First-principles data

Hf2N2Te in Immm, (001) surface
functional: r2SCAN meta-GGA
surface energy per unit area: 0.57 J m-2

hexagonal Tl3PO4(25-70) surface in P63, hexagonal
functional: r2SCAN meta-GGA
surface energy per unit area: 0.18 J m-2